solid CoGa2(C5H10O2)2(tBu)4 (C5H10O2 has SMILES CC(C)(C[O-])C[O-]) (molecular crystal, SG P-1, 3 f.u./primitive cell, disordered structure treated as ordered) was studied in rev-vdW-DF2 (remark: this method missed its lab check on differences between like compounds; this functional's sublimation energies depend on the pseudopotentials), where its static sublimation energy without vibrational contributions equals 144.3 kJ/mol, its heat of sublimation at 298 K (approximated as static energy − 2RT) equals 139.4 kJ/mol, its rigid-molecule static sublimation energy (in-crystal molecular geometry) equals 153.6 kJ/mol and its energy change upon gas-phase geometry optimization of a molecule extracted from the crystal equals -9.3 kJ/mol.

A Cl atom (in Cl3HMoO2; bonded to Mo; accepting 2 H bonds from O; one of 2 alike) of the adsorbed product of the step O-MoCl4* + H2O2 → O-MoCl3(OOH)* + HCl (earlier: MoCl5 binds at O-H and loses Cl as HCl) on α-cristobalite SiO$_2$ (101) with silanol number α$_{OH}$ = 4.9 nm⁻² (single silanols) (adsorption density 0.61 nm⁻²) was studied in r2SCAN+rVV10 (remark: the product may have lower forms), where its r(Cl-Mo) equals 2.44 Å, its minimum H···A hydrogen-bond distance with this atom as acceptor A and O as donor equals 2.18 Å and its z coordinate relative to the highest non-hydrogen atom of the slab without adsorbate equals 1.7 Å.

An ordered monolayer of the phosphonic acid C6H6F9O3P (R-PO(OH)2 → RPO3H* + H*, R = 1H,1H,2H,2H-perfluorohexyl, H* on a surface anion) on adsorbate-free GaN(10-10) (molecular coverage 2.03 nm⁻², 1 per periodic cell) was studied in r2SCAN+rVV10 on rev-vdW-DF2 geometries (remark: this kind of calculation missed its lab check; such changes were mostly too negative; protons moved, so the layer isn't quite the equation's product), where its Φ$_{coated}$ − Φ$_{uncoated}$ (step in E$_{vac}$ at zero band bending) equals 1.17 eV.

an individual Co adatom on Ir(111) at +3% (tensile) in-plane biaxial strain was studied in RPBE (remark: not checked against measurements), where its lowest hopping diffusion barrier equals 0.312 eV.

Within r2SCAN, an O atom (bonded to 3 Ga; 2.73 Å from the defect) at an O vacancy with one H 3.9 Å away (charge -1; as H on metal; the missing O was bonded to 2 Ga and 2 Zn; the metals nearest to the vacant site are Ga at 1.4 Å, Ga at 1.7 Å, Ga at 2.1 Å, Ga at 3.0 Å and Ga at 3.6 Å) in amorphous Ga-Zn-O with Ga:Zn = 5:1 (remark: not checked against measurements; a learned potential made the glass; metals trap two of the electrons; without the cell's charged background, about 0.2 eV higher per unit of positive charge; with the core hole its sign may differ) is found to have an O 1s binding energy shift in the initial-state approximation, relative to the O mean in the pristine film of -0.10 eV and an initial-state O 1s core-level binding energy shift relative to the same atom in the defect-free structure of 0.10 eV.

Within ωB97M-V//ωB97X-D3(BJ), the gas-phase silylation TaH3Cp2 + SiH4 → TaH3(SiH3)Cp + CpH (remark: not checked against measurements) is found to have a H(products) − H(reactants) at 298 K of 259.9 kJ/mol, a Δ$_r$G(100 °C, 1 bar) of 236.5 kJ/mol, a Δ$_r$G(200 °C, 1 bar) of 229.8 kJ/mol, a Δ$_r$G(300 °C, 1 bar) of 223.0 kJ/mol and a Δ$_r$G(400 °C, 1 bar) of 216.1 kJ/mol.

Within HSE06, a defect pair of a Si substitutional on Hf and a Si substitutional on Hf in monoclinic HfO$_2$ (charge -1, spin 1/2, about C1 symmetry, nucleus: O with 1 Si at 1.68 Å and 2 Hf at 2.10 to 2.18 Å, 1.68 Å from the atom with the most spin) (remark: this charge is never the stable one) is found to have a l = 1 component of the spin population in the atom's PAW sphere of 0.043 electrons.

a single Co adatom on monolayer h-BN under 3% of biaxial tension was studied in HSE06+D3(BJ)//r2SCAN+rVV10 (remark: the same calculation in r2SCAN+rVV10 missed its lab check on metal adatoms), where its adsorption energy relative to the free atom (negative = bound) equals -0.263 eV.

W(NtBu)2(NMe2)2 adsorbed on fluorinated rutile TiO2(110), with 5.2 terminal F and 5.2 bridging F per nm² (not dissociated, surface concentration 0.65E14 cm-2) was studied in RPBE-D3//r2SCAN+rVV10 (remark: not checked against measurements; its spin isn't that in which it was relaxed; the gap nearly closes, so it's sensitive to the cell and method; depends on the slab's thickness; the surface is metastable, as it has a lower form), where its adsorption energy E$_{ads}$ (negative = exothermic) equals -1.26 eV.

Within r2SCAN+rVV10 on rev-vdW-DF2 geometries, an ordered monolayer of the amine C18H39N (R-NH2 → RNH2*, R = octadecyl) on bare CoSi2(111), ending in a Si-Co-Si trilayer (molecular coverage 3.28 nm⁻², 2 per periodic cell) (remark: not checked against measurements) is found to have an energy change per molecule on reaction of the gas with the uncoated surface (negative if energy is released) of -2.42 eV and a bare-surface work function Φ$_0$ of 5.34 eV.

Within a mean-field microkinetic model on RPBE//rev-vdW-DF2 (worse than guessing on published processes), thermal ALD of CuAl2 on Al-terminated θ-CuAl2(001) from Cu(hfac)(vtms), then AlI3, then H2 (doses: 10 Pa for 2 s then 100 Pa for 10 s then 100 Pa for 10 s, with 5 s purges, hfac: hexafluoroacetylacetonate, vtms: vinyltrimethylsilane, SiC5H12) (remark: this model missed its lab check; the model has no sink for the precursor's carbon, so any that stays limits growth; saturation is unsure, as dense layers rebuild the surface; no growth of CuAl2, with solid C favoured; that may be false, as this functional puts deposition too far uphill) is found to have a net growth per cycle of aluminum at a deposition temperature of 300 °C of -0.055 atoms/nm² and a net growth per cycle of copper at a deposition temperature of 300 °C of -0.028 atoms/nm².

W on Hf's site next to a vacancy of Zr in HfZrO4 (space group Pc) (polar orthorhombic phase, Hf and Zr in alternate (001) planes, charge -1, spin 1/2, about C1 symmetry, nucleus: Hf with 7 O at 2.01 to 2.29 Å, 4.18 Å from the atom with the most spin) was studied in HSE06 (remark: this charge is never the stable one), where its integrated spin magnetization in the atom's Voronoi volume equals 0.006 electrons, its l = 1 component of the spin population in the atom's PAW sphere equals 0.001 electrons and its integrated d spin density inside the atomic PAW sphere equals 0.004 electrons.

A defect pair of a C substitutional on N and a Ge substitutional on Al in AlN (charge +1, spin 1/2, about Cs symmetry, nucleus: N with 4 Al at 1.86 to 1.91 Å, 3.15 Å from the atom with the most spin, mean of 2 alike) was studied in r2SCAN on HSE06 geometries (remark: the sign means little, as η is near 1), where its ¹⁴N nuclear quadrupole coupling constant equals 0.18 MHz.

Within r2SCAN, the F-43m CdTe host with aluminum incorporated at 3.12% of the cadmium lattice positions (4.5×10²⁰ cm⁻³) (ordered neutral dopants, lattice constants fixed at pristine r2SCAN+rVV10 values) (remark: not checked against measurements; rough, as the carriers share unlike valleys) is found to have a mean lattice strain Δa/a on cell relaxation of 0.052 %, a doping-induced linear strain coefficient β (ε = βN) of 1.15 Å3 and a calculated bandgap shift caused solely by the dopants' lattice strain of -0.005 eV.

the gas-phase oxidative-addition pathway from Mo(CO)5 + GeH4 to MoH(GeH3)(CO)5 was studied in PBE0-D3(BJ) on a saddle from the learned potential OrbMol-v2 (remark: not checked against measurements; DFT didn't confirm this saddle), where its TS electronic energy relative to the isolated reactants (singlet surface, step 2 of 2) equals 186.1 kJ/mol.

Within HSE06, V_Ga close to the coherent Al$_{0.25}$Ga$_{0.75}$N/GaN(0001) heterointerface, Al$_{0.25}$Ga$_{0.75}$N strained to GaN (depth 4.2 Å in GaN, interface 2 = N-polar (000-1) GaN meeting Al$_{0.25}$Ga$_{0.75}$N, 4 N nearest neighbours) (remark: one site in one model) is found to have a total spin magnetisation in charge state -3 of 0.00 Bohr magnetons and a minimum nitrogen–nitrogen separation across the vacancy in the -3 charge state of 3.49 Å.